compound  case  functional  remark  Bader charge of the Hf atom [e]  total Bader charge of the ligands [e]  outward displacement of the Hf atom [Å]  length of the Hf atom's shortest bond to the surface [Å]  number of the Hf atom's remaining bonds to the surface
Cl-terminated (-111) surface of monoclinic HfO2 with 9.2 Cl atoms per nm²  top Hf atom (originally bonded to 4 O and 3 Cl) carrying 1 C2H5 (the surface has 1 Cl fewer), lateral cell area of 1.31 nm²  r²SCAN+rVV10  includes the strain of a crowded layer  2.42  -0.44  2.56  2.08  4
HfF4(100) slab  top Hf atom (originally bonded to 6 F) carrying 2 PMe3, lateral cell area of 1.52 nm²  r²SCAN+rVV10  a state may be metastable  2.76  0.46  0.13  2.05  6